{"compound": "MgSiV2O8", "space_group": "#38", "method": "PET-OMat-S (machine-learned potential)", "remark": "without LO-TO splitting", "highest phonon wavenumber at q = 0 (without LO–TO splitting) [cm-1]": 908}
{"compound": "boron nitride", "space_group": "#187", "system": "+3% biaxial strain in the (0001) plane", "method": "GFN1-xTB (tight binding)", "lowest optical phonon frequency at Γ (imaginary shown as negative) [cm-1]": 12.96}